First-principles data

Nb2AlC MAX phase in P63/mmc, (11-20) surface plane, film 7.7 angstroms in thickness
functional: PBEsol
work function φ: 3.61 eV